Simulation summary

| Formula | Symmetry | Functional | Mean atomic volume [Å³ per atom] |
|---|---|---|---|
| ZrNiCuAl | No. 216 | EAM (force field) | 15.0 |